RbNaTeCl<sub>6</sub> (space group P312), -3.6% strain applied along the [1-100] axis
functional: DFT (r2SCAN)
lowest ω<sub>opt</sub>(Γ) (< 0 if imaginary): 22.32 cm^-1
mean high-frequency relative permittivity: 2.776
mean long-wavelength refractive index: 1.666

La<sub>2</sub>RuCu<sub>3</sub> (space group R-3m)
functional: SevenNet-0 (machine-learned potential)
lowest ω<sub>opt</sub>(Γ) (< 0 if imaginary): 41.10 cm^-1